Ge on Al's site next to Ti on Al's site in wurtzite AlN (space group P63mc) (charge -1, spin 1/2, about Cs symmetry, nucleus: Al with 4 N at 1.88 to 1.90 Å, 3.05 Å from the atom with the most spin, mean of 2 alike) was studied in r2SCAN on HSE06 geometries, where its ²⁷Al quadrupolar coupling constant equals 2.23 MHz and its spin density integrated over the atom's Voronoi cell equals 0.009 electrons.

The C-C pair (C$_{O}$–C$_{O}$) in α-aluminum(III) oxide (charge +1, spin 1/2, about C1 symmetry, nucleus: Al with 5 O at 1.83 to 2.06 Å and 1 C at 2.09 Å, 2.09 Å from the atom with the most spin) was studied in r2SCAN on HSE06 geometries, where its ²⁷Al quadrupolar coupling constant equals -6.67 MHz and its spin density integrated over the atom's Voronoi cell equals 0.061 electrons.